Computed values

Q: What does SevenNet-l3i5 (machine-learned potential) give for bismuth incorporated on the tellurium sublattice (Bi_Te) (site 2 of 2) in S3TeZn4 (#160) (1-in-6 replacement)?
A: The substitution energy is 1.5 eV.

Task: estimate the DFT-HSE06 result for gadolinium incorporated on the molybdenum sublattice (Gd_Mo) in A15 Mo3Si (1-in-24 replacement) (remark: doubtful: it includes the strain energy of another functional's geometry).
Answer: substitution energy 2.4 eV

Q: What does DFT-PBEsol give for cadmium incorporated on the silver sublattice (Cd_Ag) in AgGa2PtSr (#67) (1-in-6 replacement)?
A: The substitution energy is -0.1 eV.

Task: estimate the DFT-r2SCAN result for titanium incorporated on the tungsten sublattice (Ti_W) (site 2 of 7) in Cr3W13 (#38) (1-in-26 replacement).
Answer: substitution energy -0.7 eV

Task: estimate the SevenNet-l3i5 (machine-learned potential) result for selenium incorporated on the oxygen sublattice (Se_O) in tetragonal CuO4Rh2 (1-in-16 replacement).
Answer: substitution energy 2.1 eV

Task: estimate the DFT-HSE06 result for aluminum incorporated on the titanium sublattice (Al_Ti) in STi (#187) (1-in-18 replacement).
Answer: substitution energy 3.0 eV

Task: estimate the DFT-HSE06 result for sulfur incorporated on the oxygen sublattice (S_O) (site 2 of 4) in Ba4O10Ti3 (#42) (1-in-20 replacement) (remark: doubtful: it includes the strain energy of another functional's geometry).
Answer: substitution energy 1.7 eV

Task: estimate the PET-OMAD-S (machine-learned potential) result for calcium incorporated on the magnesium sublattice (Ca_Mg) (13-fold site) in CuMg5Pd2 (#55) (1-in-20 replacement).
Answer: substitution energy 0.4 eV

Q: What does rVV10 give for magnesium incorporated on the tantalum sublattice (Mg_Ta) (site 1 of 2) in 4Hb-S2Ta (1-in-12 replacement)?
A: The substitution energy is 0.5 eV.

Q: What does PET-OMat-S (machine-learned potential) give for tellurium incorporated on the arsenic sublattice (Te_As) (site 3 of 5) in As5Ga6P (#6) (1-in-10 replacement)?
A: The substitution energy is 0.5 eV.

Q: What does rev-vdW-DF2 give for titanium incorporated on the vanadium sublattice (Ti_V) in HTe2V (#160) (1-in-13 replacement) (remark: doubtful: it includes the strain energy of another functional's geometry)?
A: The substitution energy is -0.9 eV.

Q: What does DFT-PBEsol give for palladium incorporated on the rhodium sublattice (Pd_Rh) (site 1 of 3) in MoRh2Zr3 (#164) (1-in-12 replacement)?
A: The substitution energy is 0.4 eV.

Q: What does DFT-HSE06 give for cobalt incorporated on the copper sublattice (Co_Cu) (site 4 of 5) in Cu5Pt6 (#1) (1-in-15 replacement) (remark: doubtful: it includes the strain energy of another functional's geometry)?
A: The substitution energy is -0.6 eV.

Q: What does rVV10 give for antimony incorporated on the selenium sublattice (Sb_Se) (next to 3 Hf) in HfSe2Te2Zr (#164) (1-in-16 replacement)?
A: The substitution energy is 2.1 eV.

Q: What does r2SCAN+rVV10 give for molybdenum incorporated on the indium sublattice (Mo_In) (6-fold site) in In3Se4 (#166) (1-in-12 replacement) (remark: doubtful)?
A: The substitution energy is 1.3 eV.

Task: estimate the optB86b-vdW result for tin incorporated on the antimony sublattice (Sn_Sb) (site 3 of 6) in Ga2InSb3 (#156) (1-in-18 replacement) (remark: doubtful: it includes the strain energy of another functional's geometry).
Answer: substitution energy 0.5 eV

Task: estimate the TM result for rhenium incorporated on the aluminum sublattice (Re_Al) in AlTi3 (#194) (1-in-6 replacement).
Answer: substitution energy 1.5 eV

Task: estimate the rVV10 result for Pb substituting for In (site 5 of 6) in In6PAs2Sb3 (P1) (1 in 12) (remark: doubtful: it includes the strain energy of another functional's geometry).
Answer: substitution energy 0.8 eV

Q: What does DFT-HSE06 give for ruthenium incorporated on the vanadium sublattice (Ru_V) in O4ScV (#15) (1-in-4 replacement) (remark: doubtful: it includes the strain energy of another functional's geometry)?
A: The substitution energy is 6.4 eV.

Task: estimate the DFT-r2SCAN result for yttrium incorporated on the tungsten sublattice (Y_W) in monoclinic P2W (1-in-12 replacement).
Answer: substitution energy 0.1 eV

Q: What does DFT-HSE06 give for Ir substituting for Pt (4-fold site) in Pd3Pt2NiGe3 (Pm) (1 in 8)?
A: The substitution energy is 0.7 eV.

Task: estimate the MACE-MPA-0 (machine-learned potential) result for sulfur incorporated on the oxygen sublattice (S_O) (site 1 of 3) in O3SiZn (#72) (1-in-24 replacement).
Answer: substitution energy 3.0 eV

Q: What does r2SCAN+rVV10 give for platinum incorporated on the nickel sublattice (Pt_Ni) in Ni2PTe2 (#194) (1-in-12 replacement)?
A: The substitution energy is 0.0 eV.

Q: What does SevenNet-0 (machine-learned potential) give for bismuth incorporated on the tin sublattice (Bi_Sn) in RhSn2 (#225) (1-in-16 replacement)?
A: The substitution energy is 0.5 eV.

Task: estimate the MS-PBEl result for tantalum incorporated on the hafnium sublattice (Ta_Hf) in Ge2HfRh3 (#194) (1-in-6 replacement) (remark: doubtful: it includes the strain energy of another functional's geometry).
Answer: substitution energy 1.6 eV

Task: estimate the SOGGA result for palladium incorporated on the indium sublattice (Pd_In) in InSb (#156) (1-in-18 replacement) (remark: doubtful).
Answer: substitution energy 0.7 eV

Q: What does MACE-MPA-0 (machine-learned potential) give for germanium incorporated on the gallium sublattice (Ge_Ga) in GaNiSn (#216) (1-in-8 replacement)?
A: The substitution energy is 0.3 eV.

Q: What does DFT (LDA) give for tellurium incorporated on the sulfur sublattice (Te_S) in Pt2SSe5Sn (#156) (1-in-4 replacement) (remark: doubtful: it includes the strain energy of another functional's geometry)?
A: The substitution energy is 0.0 eV.

Q: What does r2SCAN+SOC give for sulfur incorporated on the phosphorus sublattice (S_P) in BaIr8P4 (#2) (1-in-8 replacement) (remark: doubtful: it includes the strain energy of another functional's geometry)?
A: The substitution energy is 1.3 eV.

Task: estimate the DFT-r2SCAN result for germanium incorporated on the indium sublattice (Ge_In) in CoHfInPt (#160) (1-in-8 replacement).
Answer: substitution energy 0.4 eV

Q: What does DFT-r2SCAN give for copper incorporated on the palladium sublattice (Cu_Pd) in Pd3Pt5 (#166) (1-in-12 replacement)?
A: The substitution energy is -0.4 eV.

Q: What does DFT-r2SCAN give for Si substituting for Ga (site 1 of 2) in In2GaAs3 (R3) (1 in 4) (remark: doubtful)?
A: The substitution energy is 1.5 eV.